Computed values

hybrid DFT (HSE06) gives a defect pair of an O vacancy and H in an interstitial position in monoclinic HfO<sub>2</sub> [P2<sub>1</sub>/c] (at the O site with 3 Hf neighbors (average distance 2.08 Å), spin moment 1 μB in the 0 charge state and 0 μB in the -1 charge state, with the -1 charge state in a metastable structure) (remark: one charge is never the lowest (negative U)) a (0/−) charge transition level above the VBM of 5.21 eV and a (0/−) charge transition level below the CBM of 0.50 eV.

rev-vdW-DF2 gives the band of the umbrella of CH3 bonded to Al (4 modes per cell) at the reacting site after the step O-SiMe3* + Al2Me6 → O-Al2Me5* + SiMe4 (earlier: SiMe3(NMe2) binds at O-H and loses NMe2 as HNMe2) on α-cristobalite SiO2(101) with 4.9 single silanols per nm² (1.6 nm² cell) (remark: such values missed their lab check in r2SCAN+rVV10; the product may have lower forms) a harmonic vibrational frequency (intensity-weighted average) of 1173 cm⁻¹.

optB88-vdW//rev-vdW-DF2 predicts that the reaction Co(acac)2* → Co(acac)* + acac* on Co/Si-terminated CoSi(100) precovered with 3.8 I per nm² (1.56 nm² cell, acac: acetylacetonate) (remark: the same calculation in rev-vdW-DF2 missed its lab check on clean surfaces' barriers; the surface itself rearranges; the search may have missed a lower arrangement of the layer; a lower path may have been missed; only an estimate, as no saddle converged) has a transition-state energy referenced to the vapor-phase reactant of -1.93 eV.

r²SCAN ΔSCF on r²SCAN+rVV10 geometries predicts that a Mo atom (bonded to 6 C) of intact adsorbed Mo(CO)6 on adsorbate-free Pt (111) facet (adsorption density 0.94 nm⁻²) (remark: not checked against measurements; at best metastable, as a reacted form is lower; less sure for a transition metal in a compound) has a vacuum-referenced Mo 3d5/2 binding-energy shift from Mo bonded to 6 C in gas-phase molybdenum hexacarbonyl (using the adsorbate-free surface's work function) of -1.22 eV, an initial-state part of the Mo 3d5/2 shift (relative to Mo bonded to 6 C in gaseous hexacarbonylmolybdenum, after adding the adsorbate-free surface's work function) of 1.32 eV and a final-state (screening) part of the Mo 3d5/2 shift (relative to Mo bonded to 6 C in gaseous hexacarbonylmolybdenum, after adding the adsorbate-free surface's work function) of -2.54 eV.

r²SCAN+rVV10 gives a surface O atom (bonded to 3 Zr, and to Si of the adsorbate; 0.6 Å below the adsorbate-free surface's top heavy atom) beside intact adsorbed SiH3(NiPr2) on bare monoclinic ZrO2(-111) (coverage 0.75 per nm²) a shortest O–Zr bond length of 2.26 Å, a longest O-Zr bond distance of 2.36 Å and a length of the O-Si bond to the adsorbed species of 1.71 Å.

DFT (r2SCAN) predicts that an O atom (bonded to 3 In; 3.62 Å from the defect) at an O vacancy (charge +2; the missing O was bonded to 2 In and 1 Zn; nearest metals Zn at 1.5 Å, In at 2.1 Å, Zn at 2.7 Å, In at 2.9 Å and Zn at 3.1 Å) in amorphous In-Zn oxide (In:Zn = 2:1) (remark: not checked against measurements; a learned potential made the glass; without the cell's charged background, about 0.2 eV higher per unit of positive charge; with the core hole its sign may differ) has an initial-state chemical shift of the O 1s binding energy from its mean in the defect-free film of -0.33 eV and an initial-state oxygen 1s core-electron binding energy minus that of the same atom without the defect of -0.06 eV.

DD-PBE0 on HSE06 geometries predicts that As on N's site next to F on N's site in wurtzite GaN [P63mc] (charge +1, spin 1/2, about C1 symmetry, nucleus: Ga with 2 N at 1.92 Å and 1 As at 2.28 Å, with the most spin) (remark: this charge is never the stable one) has an e²qQ/h for ⁶⁹Ga of 36.5 MHz and a Voronoi spin population of the atom of 0.316 electrons.

HSE06-D3(BJ)//r²SCAN+rVV10 gives the reaction H2(g) + Cl* → H* + HCl(g) (exchange with a surface group; the molecule's H atom bonds to the surface group's Cl atom, and the rest of the molecule stays on the surface) at a surface Al atom on AlSb (110) surface, otherwise clean (Sb-H at a neighbouring site, 1.61 nm² periodic surface cell) (remark: not checked against measurements) a reaction energy from separated reactants to separated products of 1.56 eV.